Relaxed structures from a DFT study of an O vacancy near the interface of amorphous HfO2 on monolayer MoS2

They can include metastable forms and reference structures, such as a clean host or a free molecule. Learned potentials proposed many of the starting structures, and made any amorphous part.

A periodic cell (H8Hf46Mo16O95S32), relaxed in HSE06+D3(BJ):
197
Lattice="12.6898 0 0 0 10.9897 0 0 0 19.6023" pbc="T T T"
S 7.62 1.368 1.535
S 6.032 4.11 1.542
S 9.229 4.104 1.545
S 12.402 4.103 1.548
S 1.295 6.857 1.536
S 7.62 6.864 1.528
S 10.812 6.851 1.517
S 2.883 9.623 1.544
S 9.217 9.631 1.55
S 12.409 9.621 1.519
S 1.289 1.365 1.558
S 4.444 1.37 1.556
S 10.814 1.376 1.566
S 2.865 4.106 1.571
S 4.438 6.876 1.567
S 6.033 9.618 1.56
Mo 10.823 8.688 3.045
Mo 12.396 0.441 3.089
Mo 2.866 0.453 3.1
Mo 6.039 0.456 3.089
Mo 9.208 0.463 3.079
Mo 1.285 3.192 3.106
Mo 4.458 3.198 3.095
Mo 7.627 3.203 3.069
Mo 10.812 3.21 3.096
Mo 2.87 5.944 3.093
Mo 6.042 5.948 3.074
Mo 9.213 5.95 3.057
Mo 12.397 5.945 3.069
Mo 1.294 8.691 3.065
Mo 4.457 8.701 3.096
Mo 7.622 8.691 3.07
S 1.271 1.351 4.632
S 4.457 1.367 4.635
S 7.621 1.379 4.618
S 10.789 1.365 4.622
S 2.881 4.117 4.639
S 6.053 4.122 4.613
S 9.209 4.131 4.611
S 12.393 4.136 4.626
S 1.287 6.865 4.616
S 4.465 6.861 4.623
S 7.633 6.864 4.602
S 10.795 6.863 4.582
S 2.863 9.602 4.626
S 6.051 9.61 4.63
S 9.227 9.586 4.568
S 12.401 9.583 4.588
H 9.048 10.12 6.687
H 11.268 7.443 6.947
H 9.007 3.416 7.141
O 2.485 2.052 7.214
O 11.885 10.685 7.248
O 12.052 2.589 7.335
O 12.139 7.535 7.342
O 9.147 10.795 7.362
Hf 10.714 1.213 7.549
H 6.301 5.444 7.452
O 1.595 4.789 7.614
O 6.729 6.307 7.558
O 3.633 6.639 7.651
O 5.328 3.901 7.81
O 4.304 9.824 7.827
O 8.943 2.824 7.904
O 1.9 9.809 7.944
Hf 3.091 0.543 8.315
O 5.176 1.108 8.26
Hf 1.036 2.88 8.323
Hf 3.594 4.748 8.293
O 10.999 5.042 8.335
Hf 12.651 9.312 8.379
O 7.565 8.995 8.515
Hf 0.096 5.847 8.566
Hf 3.242 8.254 8.622
Hf 6.588 2.607 8.666
Hf 5.974 10.234 8.858
O 1.278 7.553 9.045
O 7.501 0.68 9.269
O 1.057 1.143 9.288
Hf 7.199 7.062 9.265
O 10.466 0.732 9.445
O 10.711 8.854 9.404
Hf 9.111 10.071 9.422
O 9.1 6.457 9.455
O 2.957 3.223 9.583
O 7.494 4.396 9.567
Hf 9.619 4.431 9.609
O 5.295 8.103 9.568
O 0.54 4.274 9.867
O 3.724 5.541 10.182
O 3.162 0.19 10.32
O 0.425 9.748 10.327
O 5.96 2.547 10.53
O 12.222 6.568 10.457
O 11.103 3.218 10.583
O 3.052 8.301 10.737
O 5.773 10.593 10.785
O 8.486 8.575 10.893
O 8.556 2.654 11.038
Hf 10.233 7.369 10.95
O 6.486 6.228 11.079
Hf 1.172 0.542 11.177
Hf 0.878 7.999 11.159
Hf 10.314 1.59 11.329
Hf 4.616 6.996 11.288
O 8.903 10.95 11.336
Hf 7.114 1.064 11.432
O 10.276 5.365 11.377
Hf 2.991 3.979 11.468
Hf 6.864 4.165 11.562
Hf 12.216 4.687 11.633
Hf 4.027 10.211 11.866
O 1.536 5.368 11.97
O 1.825 2.299 12.097
O 11.671 8.28 12.131
O 12.066 0.802 12.182
O 4.919 4.235 12.309
O 5.198 8.618 12.485
O 2.045 10.218 12.462
Hf 8.373 9.34 12.809
O 6.883 2.428 13.047
O 8.207 4.695 13.039
O 9.322 7.432 13.015
O 1.52 7.867 13.013
O 4.54 0.637 13.062
O 3.779 6.541 13.132
O 7.154 10.873 13.178
O 9.846 1.707 13.312
O 12.324 3.568 13.358
O 10.099 9.857 13.547
O 12.219 6.127 13.632
O 2.819 4.019 13.693
Hf 1.807 6.064 13.97
Hf 11.274 0.405 14.133
Hf 1.339 2.615 14.129
Hf 11.153 7.949 14.068
O 6.045 5.992 14.2
Hf 8.561 3.033 14.285
Hf 5.031 7.772 14.323
Hf 5.923 0.9 14.438
Hf 8.086 6.316 14.396
O 7.219 8.346 14.394
Hf 1.549 9.442 14.356
Hf 4.672 4.494 14.452
O 1.621 0.515 14.624
O 3.526 9.087 14.821
O 4.823 2.517 15.14
O 10.022 6.162 15.139
Hf 11.588 4.776 15.169
O 0.959 4.556 15.308
O 1.327 7.541 15.34
O 12.471 1.809 15.376
O 7.551 1.799 15.534
O 10.201 3.28 15.472
O 7.826 4.551 15.504
O 3.443 5.844 15.465
O 5.698 10.296 15.63
O 10.255 0.538 15.793
O 10.037 8.699 15.847
O 2.281 2.572 16.086
O 12.007 6.529 16.413
O 5.238 7.814 16.358
O 7.874 6.965 16.477
O 5.3 4.534 16.588
Hf 7.058 8.918 16.575
O 1.627 9.675 16.608
Hf 1.274 0.72 16.699
Hf 3.879 9.51 16.817
Hf 11.243 2.099 17.051
Hf 4.242 2.445 17.083
Hf 10.199 7.111 17.103
O 8.107 10.525 17.098
O 11.859 4.086 17.158
Hf 0.83 7.727 17.225
O 3.336 0.525 17.269
Hf 1.248 3.979 17.275
Hf 7.215 5.085 17.319
Hf 10.303 10.18 17.308
O 12.093 0.143 17.445
Hf 3.811 5.996 17.434
Hf 7.762 1.552 17.498
O 1.648 5.918 17.83
O 3.052 7.921 17.781
O 5.809 1.546 17.902
O 11.648 8.45 17.933
O 0.576 2.218 18.01
O 3.265 3.993 18.023
O 7.815 3.439 18.122
O 5.634 9.503 18.113
O 9.745 1.277 18.173
O 9.177 5.665 18.224
O 9.024 8.542 18.239
H 5.793 10.401 18.434
O 5.676 6.088 18.512
H 9.543 4.883 18.642
H 5.84 6.839 19.086
H 8.949 8.44 19.189

A periodic cell (H8Hf46Mo16O95S32, charge +1, net moment 1 μB), relaxed in HSE06+D3(BJ):
197
Lattice="12.6898 0 0 0 10.9897 0 0 0 19.6023" pbc="T T T"
S 7.626 1.373 1.534
S 6.039 4.114 1.544
S 9.237 4.108 1.546
S 12.409 4.107 1.547
S 1.302 6.862 1.534
S 7.627 6.869 1.528
S 10.818 6.854 1.517
S 2.89 9.628 1.544
S 9.224 9.634 1.55
S 12.416 9.627 1.519
S 1.296 1.369 1.558
S 4.451 1.375 1.556
S 10.822 1.381 1.568
S 2.872 4.11 1.571
S 4.444 6.882 1.569
S 6.04 9.623 1.56
Mo 10.83 8.692 3.043
Mo 12.404 0.445 3.09
Mo 2.874 0.458 3.1
Mo 6.045 0.46 3.088
Mo 9.213 0.467 3.078
Mo 1.292 3.196 3.106
Mo 4.465 3.202 3.096
Mo 7.635 3.206 3.069
Mo 10.819 3.215 3.097
Mo 2.876 5.949 3.092
Mo 12.404 5.95 3.067
Mo 6.05 5.952 3.075
Mo 9.22 5.954 3.057
Mo 1.301 8.695 3.064
Mo 4.464 8.707 3.095
Mo 7.628 8.694 3.068
S 1.278 1.356 4.631
S 4.464 1.371 4.634
S 7.628 1.383 4.617
S 10.794 1.369 4.621
S 2.888 4.122 4.639
S 6.06 4.126 4.613
S 9.215 4.135 4.612
S 12.401 4.141 4.626
S 1.294 6.869 4.614
S 4.471 6.866 4.622
S 7.64 6.869 4.601
S 10.802 6.868 4.581
S 2.87 9.606 4.626
S 6.058 9.614 4.63
S 9.233 9.589 4.566
S 12.409 9.586 4.587
H 9.038 10.102 6.686
H 11.309 7.46 6.908
H 8.966 3.422 7.126
O 2.484 2.064 7.221
O 11.89 10.697 7.244
O 12.035 2.6 7.342
O 12.163 7.551 7.34
H 6.286 5.445 7.41
O 9.143 10.773 7.366
Hf 10.705 1.212 7.509
O 6.724 6.301 7.529
O 1.592 4.789 7.613
O 3.637 6.631 7.653
O 5.327 3.902 7.81
O 4.316 9.829 7.829
O 8.91 2.843 7.9
O 1.912 9.82 7.946
Hf 3.104 0.555 8.308
O 5.193 1.111 8.254
Hf 1.024 2.883 8.321
Hf 3.588 4.741 8.289
O 11.006 5.069 8.333
Hf 12.667 9.327 8.37
Hf 0.108 5.861 8.559
Hf 3.255 8.254 8.611
O 7.575 8.974 8.551
Hf 6.594 2.615 8.65
Hf 5.989 10.229 8.852
O 1.291 7.563 9.049
Hf 7.181 7.021 9.249
O 7.511 0.674 9.275
O 1.039 1.148 9.289
O 10.456 0.746 9.418
O 10.729 8.863 9.411
Hf 9.118 10.069 9.424
O 9.104 6.489 9.454
O 2.961 3.216 9.588
O 7.484 4.446 9.563
Hf 9.616 4.462 9.591
O 5.294 8.087 9.563
O 0.554 4.288 9.872
O 3.71 5.541 10.187
O 3.154 0.208 10.316
O 0.427 9.751 10.329
O 5.971 2.557 10.521
O 11.106 3.244 10.549
O 12.238 6.58 10.462
O 3.061 8.314 10.732
O 5.772 10.601 10.777
Hf 10.259 7.388 10.932
O 8.532 8.6 10.94
O 8.556 2.674 11.011
O 6.478 6.235 11.094
Hf 1.167 0.546 11.168
Hf 0.901 8.009 11.154
Hf 10.315 1.617 11.266
Hf 4.609 6.993 11.287
O 8.923 10.972 11.346
Hf 7.119 1.069 11.418
O 10.278 5.382 11.369
Hf 2.987 3.975 11.464
Hf 6.858 4.175 11.555
Hf 12.214 4.692 11.624
Hf 4.027 10.215 11.841
O 1.529 5.363 11.992
O 1.82 2.294 12.103
O 12.043 0.815 12.163
O 11.704 8.276 12.168
O 4.915 4.231 12.314
O 5.184 8.623 12.481
O 2.043 10.209 12.456
Hf 8.431 9.382 12.828
O 6.887 2.429 13.041
O 8.193 4.715 13.045
O 9.357 7.441 13.044
O 1.552 7.854 13.012
O 4.526 0.623 13.069
O 3.793 6.528 13.153
O 7.166 10.877 13.174
O 9.82 1.763 13.281
O 12.308 3.548 13.351
O 12.204 6.096 13.645
O 10.179 9.877 13.575
O 2.806 4.016 13.699
Hf 1.794 6.054 13.976
Hf 11.181 0.57 14.104
Hf 1.327 2.615 14.122
Hf 11.119 7.86 14.068
O 6.045 6.002 14.216
Hf 8.515 3.064 14.302
Hf 5.058 7.783 14.31
Hf 5.916 0.893 14.43
Hf 8.079 6.325 14.407
O 7.239 8.352 14.389
Hf 1.616 9.42 14.354
Hf 4.652 4.509 14.452
O 1.545 0.482 14.616
O 3.512 9.068 14.819
O 4.819 2.519 15.132
O 10.03 6.161 15.146
Hf 11.576 4.739 15.195
O 0.946 4.534 15.314
O 1.168 7.566 15.313
O 12.446 1.825 15.375
O 7.533 1.801 15.539
O 10.179 3.256 15.476
O 7.822 4.571 15.517
O 3.397 5.843 15.48
O 5.677 10.272 15.606
O 10.229 0.536 15.802
O 10.169 8.691 15.844
O 2.27 2.542 16.077
O 5.221 7.812 16.354
O 12.001 6.441 16.498
O 7.886 6.982 16.484
O 5.292 4.547 16.578
Hf 7.029 8.914 16.585
O 1.611 9.653 16.59
Hf 1.273 0.702 16.697
Hf 3.869 9.491 16.836
Hf 11.237 2.073 17.075
Hf 4.239 2.422 17.072
Hf 10.218 7.097 17.136
O 8.105 10.507 17.061
O 11.852 4.036 17.174
O 3.328 0.502 17.259
Hf 1.243 3.947 17.283
Hf 7.21 5.09 17.338
Hf 0.821 7.689 17.255
Hf 10.29 10.174 17.324
O 12.088 0.107 17.403
Hf 3.802 5.967 17.444
Hf 7.753 1.538 17.503
O 1.653 5.883 17.839
O 3.029 7.901 17.771
O 5.802 1.514 17.888
O 0.573 2.178 18.012
O 3.263 3.959 18.013
O 11.678 8.419 17.963
O 7.802 3.426 18.107
O 5.613 9.521 18.113
O 9.739 1.233 18.188
O 9.17 5.653 18.228
O 9.051 8.549 18.245
H 5.76 10.425 18.425
O 5.671 6.076 18.512
H 9.53 4.886 18.681
H 5.82 6.747 19.181
H 8.984 8.481 19.2

A periodic cell (H16Hf92Mo32O191S64, charge +2), relaxed in HSE06+D3(BJ):
395
Lattice="12.6898 10.9897 0 -12.6898 10.9897 0 0 0 19.6023" pbc="T T T"
S -1.941 6.836 1.522
S 1.23 6.841 1.539
S -5.126 6.85 1.529
S -9.878 9.607 1.539
S -3.536 9.619 1.55
S -0.345 9.607 1.522
S -5.132 12.347 1.541
S 5.972 15.079 1.543
S -1.951 17.826 1.548
S 1.226 17.829 1.533
S -0.365 20.59 1.529
S 1.217 1.348 1.563
S -3.524 4.087 1.556
S -0.357 4.086 1.555
S 2.798 4.088 1.574
S 4.376 6.861 1.581
S 7.555 6.858 1.559
S -6.721 9.607 1.56
S 2.82 9.605 1.551
S 5.97 9.599 1.584
S 9.121 9.617 1.609
S -8.311 12.346 1.555
S 1.224 12.339 1.558
S 4.385 12.338 1.561
S 7.558 12.339 1.557
S 10.738 12.346 1.588
S -1.94 12.354 1.575
S -6.722 15.089 1.554
S -3.525 15.086 1.569
S -0.358 15.082 1.553
S 2.8 15.076 1.564
S 4.377 17.844 1.551
Mo -1.933 8.674 3.047
Mo -0.362 0.423 3.099
Mo -1.944 3.196 3.11
Mo 1.218 3.175 3.111
Mo -6.712 5.933 3.067
Mo -3.54 5.936 3.064
Mo -0.358 5.93 3.074
Mo 2.803 5.926 3.097
Mo 5.975 5.931 3.094
Mo -8.3 8.682 3.084
Mo -5.134 8.676 3.067
Mo 1.227 8.675 3.068
Mo 4.386 8.686 3.111
Mo 7.541 8.672 3.113
Mo -9.889 11.425 3.098
Mo -6.718 11.43 3.089
Mo -3.548 11.438 3.085
Mo -0.358 11.416 3.092
Mo 2.801 11.428 3.103
Mo 5.971 11.431 3.107
Mo 9.135 11.442 3.115
Mo -8.299 14.17 3.099
Mo -5.13 14.176 3.081
Mo -1.94 14.186 3.108
Mo 1.219 14.167 3.104
Mo 4.393 14.172 3.093
Mo 7.561 14.179 3.081
Mo -3.545 16.927 3.088
Mo -0.358 16.92 3.079
Mo 2.807 16.917 3.082
Mo -1.94 19.66 3.072
Mo 1.226 19.662 3.063
S 1.211 1.333 4.636
S -3.547 4.122 4.622
S -0.359 4.123 4.634
S 2.815 4.098 4.642
S 1.222 6.849 4.619
S 4.391 6.843 4.634
S 7.56 6.841 4.634
S -5.126 6.852 4.6
S -1.958 6.851 4.588
S -9.889 9.582 4.62
S -6.709 9.591 4.625
S -3.532 9.569 4.57
S -0.355 9.567 4.59
S 2.79 9.59 4.633
S 9.156 9.569 4.602
S -8.3 12.337 4.635
S -5.137 12.349 4.624
S -1.962 12.338 4.628
S 1.208 12.329 4.633
S 4.386 12.348 4.64
S 10.731 12.343 4.641
S 7.546 12.363 4.642
S -6.708 15.089 4.624
S -3.546 15.098 4.629
S -0.354 15.111 4.633
S 2.818 15.094 4.632
S 5.982 15.104 4.613
S -1.952 17.835 4.609
S 1.233 17.838 4.613
S 4.4 17.835 4.612
S -0.347 20.555 4.597
S 5.968 9.6 4.659
H 9.037 10.075 6.698
H -3.671 10.161 6.658
H -1.4 7.449 6.913
H -1.358 18.45 6.915
H -3.691 3.38 7.112
H -3.692 14.421 7.118
O -0.782 10.699 7.245
O 2.5 13.025 7.194
O -10.21 13.057 7.226
O -0.653 2.572 7.342
O -0.541 7.539 7.333
O 11.903 10.676 7.257
O -3.527 10.82 7.342
O -0.617 13.592 7.313
O -0.503 18.54 7.346
H 6.281 5.444 7.408
O 9.157 10.745 7.376
O 6.739 6.29 7.527
Hf -1.95 12.214 7.519
Hf 10.707 12.176 7.529
H 6.325 16.428 7.457
O 1.586 4.775 7.611
O -5.97 6.315 7.572
O 1.628 15.783 7.598
O 3.629 6.614 7.652
O 3.649 17.649 7.661
O -8.376 9.844 7.825
O 4.319 9.805 7.813
O -7.363 14.899 7.802
O 5.349 14.883 7.803
O 1.911 9.802 7.935
O 8.94 13.789 7.885
O -3.743 13.858 7.904
O -10.776 9.818 7.965
O 5.195 12.074 8.245
Hf 1.015 2.874 8.327
Hf 3.583 4.727 8.289
O -1.678 5.037 8.31
Hf -9.593 11.549 8.317
Hf 3.113 11.52 8.293
O -7.513 12.126 8.263
Hf 1.063 13.869 8.292
Hf 3.624 15.752 8.279
O -1.639 16.042 8.326
Hf -0.028 9.313 8.365
Hf -0.018 20.309 8.4
Hf 0.102 5.85 8.546
O -5.126 9.029 8.469
O 7.588 8.951 8.538
Hf 0.14 16.851 8.548
Hf 3.247 8.243 8.6
Hf -9.428 8.271 8.633
Hf 6.603 13.578 8.643
Hf -6.094 13.622 8.654
Hf 5.996 10.201 8.837
Hf -6.705 10.266 8.839
O 1.286 7.548 9.04
O 1.307 18.549 9.074
Hf 7.219 6.997 9.248
Hf -5.473 7.105 9.25
O -5.185 11.705 9.246
O 1.058 1.141 9.306
O 7.513 11.638 9.266
O 1.058 12.14 9.272
O -3.584 6.448 9.422
O -1.976 8.864 9.384
Hf 9.126 10.037 9.427
Hf -3.571 10.092 9.383
O -2.22 11.738 9.422
O 10.465 11.699 9.433
O -3.546 17.455 9.423
O -1.949 19.83 9.426
O 5.31 8.069 9.544
O 2.956 3.215 9.603
Hf -3.057 4.426 9.577
O -7.381 8.129 9.579
O 2.99 14.216 9.561
O -5.192 15.445 9.563
Hf -3.051 15.43 9.564
O 7.515 15.352 9.554
O 0.541 4.277 9.862
O 0.592 15.272 9.857
O 3.741 5.527 10.185
O 3.737 16.537 10.179
O 0.435 9.737 10.321
O -9.513 11.18 10.324
O 3.16 11.176 10.302
O -0.463 6.568 10.444
O 0.46 20.727 10.361
O 5.976 13.516 10.516
O -6.707 13.574 10.526
O -1.564 14.206 10.536
O -0.442 17.557 10.459
O -1.579 3.209 10.571
O 3.064 8.309 10.717
O -4.225 8.567 10.83
O -6.884 10.607 10.781
O 5.781 10.553 10.766
O 3.075 19.297 10.765
Hf -2.454 7.371 10.905
O 8.515 8.519 10.927
Hf -2.425 18.346 10.95
O 8.559 13.612 11.025
O -4.123 13.681 11.024
O -6.176 6.22 11.055
O 6.505 6.235 11.103
Hf 0.891 7.986 11.148
Hf 1.169 11.526 11.148
Hf -11.495 11.531 11.188
Hf 0.909 18.979 11.183
O -2.405 5.364 11.346
Hf -8.04 6.99 11.28
Hf 4.633 7.006 11.25
O 8.91 10.914 11.341
O -3.798 10.961 11.297
Hf -2.371 12.594 11.296
Hf 10.318 12.568 11.295
Hf 7.122 12.028 11.405
Hf -5.561 12.082 11.414
Hf 3.008 14.968 11.437
O -2.408 16.341 11.358
Hf 3.006 3.986 11.473
Hf 6.888 15.134 11.533
Hf -0.469 4.683 11.613
Hf -5.795 15.179 11.566
Hf -0.454 15.679 11.575
Hf -8.626 10.199 11.843
Hf 4.029 10.211 11.841
O 1.537 5.373 11.966
O 1.553 16.369 11.98
O 1.84 2.295 12.121
O -1.025 8.286 12.109
O 1.846 13.277 12.072
O -1.01 19.283 12.136
O -0.625 0.789 12.186
O -0.638 11.782 12.176
O -7.744 15.206 12.323
O 4.936 15.204 12.287
O -7.449 8.609 12.496
O 5.174 8.599 12.508
O -10.597 10.232 12.489
O 2.055 10.24 12.458
Hf -4.408 9.321 12.738
Hf 8.321 9.303 12.806
O -4.452 4.661 13.022
O -3.382 7.42 12.955
O 1.563 7.873 13
O 4.536 11.65 13.019
O -5.798 13.439 13.048
O 6.896 13.401 13.044
O 3.799 6.484 13.094
O -8.147 11.601 13.076
O -4.457 15.713 13.098
O 3.809 17.506 13.113
O -3.325 18.381 13.124
O 1.548 18.865 13.066
O -5.533 10.903 13.17
O 7.132 10.851 13.159
O -2.878 12.72 13.284
O 9.841 12.7 13.278
O -0.352 14.513 13.287
O -0.332 3.599 13.37
O -2.716 9.86 13.501
O -0.453 6.178 13.645
O 9.984 9.82 13.639
O -0.494 17.089 13.575
O 2.821 4.031 13.709
O 2.835 15.002 13.68
Hf 1.803 6.071 13.963
Hf -1.615 7.976 14.018
Hf 1.839 17.054 13.953
Hf 1.362 2.611 14.141
Hf -1.497 11.376 14.1
Hf 11.223 11.388 14.106
Hf 1.387 13.557 14.091
Hf -1.506 18.974 14.083
O -6.604 5.96 14.16
O 6.109 5.981 14.235
Hf -7.605 7.734 14.331
Hf 4.966 7.7 14.312
Hf -4.151 14.026 14.281
Hf 8.578 13.998 14.277
Hf 4.683 4.493 14.432
Hf -4.575 6.286 14.36
O -5.447 8.327 14.37
O 7.195 8.338 14.413
Hf 1.601 9.45 14.35
Hf -6.767 11.904 14.434
Hf 5.914 11.926 14.387
Hf 4.687 15.481 14.411
Hf 1.657 20.471 14.379
O -0.428 9.619 14.524
Hf -4.565 17.322 14.478
O -0.344 20.67 14.454
O 1.707 11.531 14.649
O -10.908 11.529 14.685
O 3.549 9.103 14.83
O -9.126 8.989 14.89
Hf -1.065 15.62 14.971
O -2.632 6.227 15.1
O -7.872 13.522 15.135
O 4.822 13.518 15.133
Hf -1.076 4.824 15.159
O 0.969 15.564 15.248
O -0.203 1.723 15.342
O 0.979 4.576 15.332
O -0.213 12.82 15.322
O -2.374 17.224 15.335
O -2.436 3.304 15.427
O 3.5 5.923 15.429
O 1.34 7.55 15.352
O -2.478 14.246 15.418
O 3.497 16.886 15.443
O 1.036 18.435 15.407
O -4.798 4.538 15.493
O 7.553 12.763 15.545
O 5.68 10.367 15.634
O -5.167 12.848 15.56
O -4.723 15.616 15.595
O -6.957 10.324 15.654
O -2.45 11.572 15.794
O 10.164 11.608 15.758
O -2.772 8.757 15.865
O -2.314 19.683 16.045
O 2.277 2.589 16.122
O 2.284 13.583 16.075
O -7.306 7.823 16.342
O 5.203 7.818 16.36
O -0.686 6.534 16.461
O -4.751 6.93 16.451
Hf 6.924 8.963 16.508
O 7.948 7.092 16.568
Hf -5.493 8.902 16.557
O -10.93 9.666 16.65
O 1.621 9.703 16.615
O -7.369 15.546 16.579
O 5.372 15.551 16.552
Hf -11.36 11.703 16.716
Hf 1.26 11.741 16.689
Hf 3.826 9.53 16.837
Hf -8.641 9.559 16.838
Hf -1.427 2.131 16.99
Hf -1.451 13.152 17.019
O -0.806 15.253 17.015
O -0.822 4.087 17.146
Hf -2.499 7.152 17.093
O -4.565 10.594 17.149
Hf 4.252 13.393 17.08
Hf -8.427 13.468 17.093
Hf 0.827 7.742 17.227
Hf 1.285 14.997 17.219
Hf 1.249 3.986 17.296
Hf -5.395 5.071 17.313
Hf -2.41 10.234 17.321
Hf 10.224 10.323 17.3
O 8.084 10.408 17.276
O -9.302 11.537 17.289
O 3.305 11.534 17.302
Hf -2.453 18.036 17.271
Hf 1.206 18.73 17.311
Hf 3.804 6.024 17.429
O 12.1 11.011 17.394
O -0.608 11.195 17.413
Hf -5.491 16.115 17.373
Hf 3.97 16.922 17.423
Hf 7.747 12.53 17.508
Hf -4.938 12.594 17.524
O 1.654 5.931 17.815
O 3.024 7.94 17.792
O 1.853 16.881 17.753
O 3.272 18.905 17.81
O -1.076 8.523 17.884
O 5.811 12.515 17.921
O -6.879 12.577 17.924
O -0.621 18.281 17.875
O 0.54 2.187 17.976
O 3.275 4.027 18.017
O 0.518 13.301 17.963
O 3.335 14.943 18.002
O -6.907 9.444 18.123
O 5.563 9.52 18.112
O 9.765 12.301 18.138
O 7.838 14.392 18.116
O -3.455 5.652 18.205
O -3.737 8.545 18.216
O -2.928 12.38 18.157
O -4.931 14.481 18.18
O -3.608 16.716 18.371
O -6.897 6.063 18.524
O 5.646 6.128 18.52
O 9.754 8.639 18.519
H -6.706 10.287 18.543
H 5.737 10.408 18.452
H -3.051 4.917 18.671
H -3.313 15.992 18.933
H -6.731 6.817 19.094
H 5.786 6.832 19.157
H -3.894 8.488 19.16
H 9.228 8.656 19.321
